First-principles data

* Rh3NiAl6 in P3m1: PET-OMat-S (machine-learned potential) (remark: without LO-TO splitting) highest optical phonon frequency at Γ 366 cm-1
* LiBi3O4At2 in Amm2, (110) surface, 7.9 Å film: r²SCAN+D3(BJ) conduction band minimum below the vacuum level 3.1 eV
* Fe4Pt2Pd in I4mm: DFT-PBEsol average volume per atom 13 Å³/atom
* W2Mo, (101)-oriented slab, about 12 Å thick ({310} on the underlying cubic axes), with Ta for the outermost W: hybrid DFT (HSE06) vacuum work function 3.9 eV
* Zr2Ge in P-62m: DFT-PBEsol K_0 130 GPa
* Cs2LaAgI6 in P-3m1, (10-10) surface, 7.2 Å film: DFT (r2SCAN) conduction band minimum below the vacuum level 2.2 eV
* CrB-type ScSi, (100) surface, 7.9 Å film: hybrid DFT (HSE06) calculated energy band gap 0.0 eV; vs lab value: bulk ScSi (Cmcm): band gap 0 eV (metallic, no gap)
* Mg5Zn2In in Fmmm: hybrid DFT (HSE06) DOS within ~0.4 eV of E_F 0.329 states/eV per atom